Task: estimate the DFT-PBEsol result for the band of the wag of NH2 bonded to Si (the higher in wavenumber of 2 such; one mode per cell) at the reacting site after the step N-H* + MoO2Cl2 → N-MoO2Cl* + HCl on dimerized Si(100)-(2×1) slab with one Si–NH₂ and one Si–H bond per dimer (all Si–NH₂ on the same side of the row) (simulation cell of 1.2 nm²) (remark: not checked against measurements; the product may have lower forms).
Answer: IR band intensity per simulation cell (electric field along the surface normal) 23 km/mol

Task: estimate the DFT-PBEsol result for rhombohedral GeTe (R3m, #160) (polar rhombohedral structure, in compression along [2-1-10], other stresses relaxed).
Answer: compressive Cauchy stress at a compressive strain of 0.8% 0.65 GPa, compressive Cauchy stress at a compressive strain of 2% 1.55 GPa, compressive Cauchy stress at a compressive strain of 4% 3.02 GPa, compressive Cauchy stress at a compressive strain of 6% 4.45 GPa, compressive Cauchy stress at a compressive strain of 8% 5.70 GPa and compressive Cauchy stress at a compressive strain of 10% 7.02 GPa

Q: What does rev-vdW-DF2 give for Fe_3 cluster on 1L-MoSe₂ (putative global minimum, unreacted with the surface) (remark: the same calculation in r2SCAN+rVV10 missed its lab check; rests on an intact structure that is metastable against reacting with the surface)?
A: The Eb = [n E_adatom/slab − E_cluster/slab − (n − 1) E_slab]/n is 0.68 eV, the adatom detachment energy (one atom, final state an isolated adatom) is 1.55 eV, the excess energy per atom relative to the bulk metal is 2.50 eV and the Eb = (E_slab + n E_atom − E_cluster/slab)/n is 2.53 eV.

Task: estimate the HSE06 on r2SCAN geometries result for an H atom (neighbours In at 1.89 Å (which has 5 O), In at 1.92 Å (5 O); nearest O at 2.37 and 2.51 Å) at an O vacancy with one H 3.6 Å away (charge 0; as H on metal; the missing O was bonded to 4 In; the metals nearest to the vacant site are In at 2.0 Å, In at 2.2 Å, In at 2.4 Å, In at 2.5 Å and In at 3.5 Å) in non-crystalline In-Zn oxide of metal composition In:Zn = 5:1 (remark: not checked against measurements; a learned potential made the glass; it may ionize in a larger cell; this form is never the stable one in HSE06).
Answer: Fermi contact term of the ¹H hyperfine interaction 14.8 MHz, principal hyperfine parameter Aii of ¹H (smallest in magnitude) 14.0 MHz, ¹H hyperfine interaction along the principal axis of second-strongest coupling 14.2 MHz and principal value of A(¹H) with the largest magnitude 16.2 MHz

Task: estimate the DFT-r2SCAN result for the Ta_Hf-Ba_Hf complex in monoclinic HfO₂ (P2₁/c, #14) (most stable geometry for each charge state) (remark: the supercell may bias an open shell's anisotropy; not checked against measurements).
Answer: ∂E^f/∂ε_biax, (001) plane, tensile ε > 0, q = -2, EF = VBM -399 meV/% and strain derivative of the defect formation energy under uniaxial tension along [100], charge state -2, Fermi level at the VBM -192 meV/%

Q: What does r2SCAN ΔSCF on r2SCAN+rVV10 geometries give for a C atom (bonded to H, 2 C and Co, and to Mo of the surface; one of 2 alike) of intact adsorbed CoCp2 on bare Mo(110) slab (0.89 nm⁻² coverage) (remark: not checked against measurements; partly dissociated, with a bond stretched by over 18%)?
A: The C 1s BE shift from C with 4 bonded H neighbors in CH₄ vapor (WF of the adsorbate-free surface added) is -1.95 eV, the initial-state C 1s binding energy shift (vs. C bound to 4 H in gaseous CH₄, work function of the adsorbate-free surface added) is 2.23 eV and the final-state (FS) term of the C 1s CLS (ref. C bound to 4 H in CH₄ gas, adsorbate-free surface WF added) is -4.18 eV.

Q: What does harmonic transition-state theory on optB88-vdW//rev-vdW-DF2 give for the reaction Ir(EtCp)(cod)* → Ir(cod)* + (EtCp)* on Ir(111) precovered with 3.7 CO per nm² (1.61 nm² cell, cod: 1,5-cyclooctadiene) (remark: the same calculation in rev-vdW-DF2 missed its lab check on clean surfaces' barriers; the barrier may be too high, as the path starts above the reactants' lowest state; DFT didn't follow the whole path; may be too fast, as any rise to the separated fragments isn't counted)?
A: The 200 °C forward rate constant, log10(k/s⁻¹) is 1.0, the 300 °C forward rate constant, log10(k/s⁻¹) is 3.1 and the 400 °C forward rate constant, log10(k/s⁻¹) is 4.6.

Task: estimate the r2SCAN+rVV10 result for the band of the bend of OH bonded to Si (mixed with the Si-O stretch of OH bonded to Si; motion of the slab's own bonds; 2 modes per cell) at the reacting site after the step O-HfI3* + H → O-HfI2* + HI (earlier: HfI4 binds at O-H and loses I as HI) on α-cristobalite SiO2(101) with 4.9 single silanols per nm² (1.6 nm² cell) (remark: the product may have lower forms).
Answer: proportion of the band due to the named motion 52 %

Task: estimate the DFT-HSE06 result for the Ti_Al-Sc_Al complex in wurtzite AlN (P6₃mc, #186) (charge 0, spin 1/2, about Cs symmetry, nucleus: Al with 4 N at 1.87 to 1.89 Å, 3.23 Å from the atom with the most spin, mean of 2 alike).
Answer: ²⁷Al CQ -2.17 MHz, η_EFG 0.75, net unpaired spin inside the atomic Voronoi polyhedron 0.003 electrons and local p-channel spin population (PAW-sphere projection) 0.001 electrons

Task: estimate the HSE06-D3(BJ)//r2SCAN+rVV10 result for the reaction Ga* + 3 F* + HCOOH(g) → Ga vacancy + GaF2(HCOO)(g) + HF(g) at a top Ga atom (originally bonded to 6 F) on hexacoordinate site on the (011̄2) face of GaF₃ (cell area 2.01 nm²) (remark: r2SCAN+rVV10 missed its lab check on which materials etch).
Answer: overall reaction energy per atom removed 3.67 eV

Q: What does HISS give for O_F in cubic CaF₂ (Fm3̄m, #225) (total spin moment of 0 μB in the +1 charge state and 1 μB in the 0 charge state) (remark: a lower electronic state was found; such values missed their lab check)?
A: The vertical emission energy for radiative capture of an electron by the defect in charge state +1 is 1.62 eV and the vertical excitation energy from the VBM to the defect level, initial charge state +1 is 8.98 eV.

Q: What does ωB97M-V/SMD//B3LYP-D4 give for the second transition state in the aqueous oxidation of the Si-Si bond of SiF3-SiH2CH3 (a cluster model of carbon-doped silicon) by peracetic acid (3 further explicit waters, etchant at 1 mol/L, multistep oxidation; at this point: Si-O forms, Si-Si breaks, O-O breaks and H transfer)?
A: The WBI(Si–Si_leaving) is 0.69, the IAO atomic charge at the Si centre is 1.71 e and the leaving Si atom charge (IAO) is 0.59 e.

Q: What does r2SCAN-D4//rev-vdW-DF2 give for the formation of one gas-phase V₂F₁₀ molecule from 2 formula units of solid VF₅ (chain structure, space group Pnma, 8 formula units per primitive cell) (remark: the same calculation in rev-vdW-DF2 missed its lab check on differences between like compounds)?
A: The sublimation enthalpy ΔH_sub at 298 K is 64.5 kJ mol⁻¹.

Q: What does rev-vdW-DF2 give for gaseous Co(C9H21Si2)2 (C9H21Si2 has SMILES C[Si](C)(C)C=C[CH-][Si](C)(C)C) (from the crystal with space group P21/c, 4 formula units per primitive cell)?
A: The permanent dipole moment is 0.64 D and the average length of the Co–C bonds is 2.035 angstrom.

Q: What does HSE06-D3(BJ)//r2SCAN+rVV10 give for the reaction Sn(SCH3)* + 3 F* → Sn vacancy + SnF3(SCH3)(g) at a top Sn atom (originally bonded to 6 F) on SnF₄(001) surface (cell area 1.65 nm²) (remark: not checked against measurements)?
A: The desorption energy (E_des) of the etch product is 4.22 eV.

Q: What does LC-ωPBE-D3(BJ)/SMD//B3LYP-D4 give for Ge-O bond breaking by acid hydrolysis (H₃O⁺, aqueous) in the Ge(SiH₃)₃-OH cluster model of SiGe (3 additional explicit water molecules, 1 M etchant, associative mechanism) (remark: this method missed its lab check; a structure keeps a stray imaginary mode)?
A: The G(adduct intermediate) − G(separated reactants) at 25 °C is 19.2 kJ mol⁻¹.